With DFT-PBE, we obtain for a KScBr4(010) slab in Cmmm, orthorhombic (film thickness 15.9 Å) a mean nearest-neighbour distance of 2.753 angstrom, a slab thickness d between the centres of the outermost atoms of 14.37 angstrom and a minimum nearest-neighbour distance of 2.589 angstrom.
With DFT-PBEsol, we obtain for a (001) slab of YS (~11 Å thick, outermost Y replaced by Gd) a mean nearest-neighbour distance of 2.696 angstrom, an out-of-plane distance between the outermost atoms of 8.503 angstrom and a nearest-neighbor distance between a substituted site and the rest of the film of 2.657 angstrom.
Calculations on a PbCl2(110) slab in Fm-3m, cubic (film thickness 4.9 Å) with DFT-PBEsol yield a mean nearest-neighbour distance of 2.716 angstrom, a slab thickness d between the centres of the outermost atoms of 2.614 angstrom and a minimum nearest-neighbour distance of 2.716 angstrom.
With DFT-PBE, we obtain for the (100) surface of LaFe2Si2 in I4/mmm (4.1 Å film) (remark: doubtful) a mean nearest-neighbour distance of 2.382 angstrom, a slab thickness d between the centres of the outermost atoms of 2.456 angstrom and a minimum nearest-neighbour distance of 2.301 angstrom.
With PBE+D3(BJ), we obtain for an ultrathin sheet of YBiTe3 in R3m, rhombohedral (2-layer slab) a mean nearest-neighbour distance of 3.040 angstrom, an out-of-plane distance between the outermost atoms of 17.71 angstrom and a mean interlayer distance of 10.34 angstrom.
With DFT-PBE, we obtain for the (001) surface of CrB-type CaSi in Cmcm (7.8 Å film) a mean nearest-neighbour distance of 2.746 angstrom, a slab thickness d between the centres of the outermost atoms of 6.245 angstrom and a minimum nearest-neighbour distance of 2.375 angstrom.
With DFT-PBE, we obtain for a scheelite-type CaZnF4(001) slab (film thickness 8.4 Å) a mean nearest-neighbour distance of 2.005 angstrom, a slab thickness d between the centres of the outermost atoms of 7.517 angstrom and a minimum nearest-neighbour distance of 1.923 angstrom.
Calculations on a β-Ge3N4(0001) slab in P6_3/m, hexagonal (film thickness 4.7 Å) with DFT-PBE yield a mean nearest-neighbour distance of 1.816 angstrom, a slab thickness d between the centres of the outermost atoms of 3.849 angstrom and a minimum nearest-neighbour distance of 1.762 angstrom.
With DFT-PBE, we obtain for a GaAl2Sb3(11-20) slab in P3m1, trigonal (film thickness 8.8 Å) a mean nearest-neighbour distance of 2.683 angstrom, a slab thickness d between the centres of the outermost atoms of 7.210 angstrom and a minimum nearest-neighbour distance of 2.668 angstrom.
Calculations on the (11-20) surface of Al2CO in P-6m2 (5.1 Å film) with DFT (LDA) yield a mean nearest-neighbour distance of 1.918 angstrom, a slab thickness d between the centres of the outermost atoms of 3.640 angstrom and a minimum nearest-neighbour distance of 1.897 angstrom.
With DFT-PBEsol, we obtain for a CdSnPAs(11-20) slab in R3m, rhombohedral (film thickness 8.5 Å) a mean nearest-neighbour distance of 2.506 angstrom, a slab thickness d between the centres of the outermost atoms of 7.154 angstrom and a minimum nearest-neighbour distance of 2.413 angstrom.
With DFT-PBE, we obtain for a LiAgF2(110) slab in I-42d, tetragonal (film thickness 3.7 Å) a mean nearest-neighbour distance of 1.932 angstrom, a slab thickness d between the centres of the outermost atoms of 2.060 angstrom and a minimum nearest-neighbour distance of 1.883 angstrom.
With DFT-PBE, we obtain for the (111) surface of PtIn2 in Fm-3m (3.7 Å film) a mean nearest-neighbour distance of 2.765 angstrom, a slab thickness d between the centres of the outermost atoms of 1.639 angstrom and a minimum nearest-neighbour distance of 2.765 angstrom.
With DFT-PBEsol, we obtain for the (0001) surface of hcp Au in P63/mmc (9.6 Å film) a mean nearest-neighbour distance of 2.865 angstrom, a slab thickness d between the centres of the outermost atoms of 7.208 angstrom and a minimum nearest-neighbour distance of 2.865 angstrom.
With DFT-PBE, we obtain for a PtSeTe(11-20) slab in P-3m1, trigonal (film thickness 7.8 Å) a mean nearest-neighbour distance of 2.562 angstrom, a slab thickness d between the centres of the outermost atoms of 6.587 angstrom and a minimum nearest-neighbour distance of 2.431 angstrom.
With DFT-PBE, we obtain for a Sc2CN(110) slab in P4/mmm, tetragonal (film thickness 11.5 Å) a mean nearest-neighbour distance of 2.257 angstrom, a slab thickness d between the centres of the outermost atoms of 9.269 angstrom and a minimum nearest-neighbour distance of 2.165 angstrom.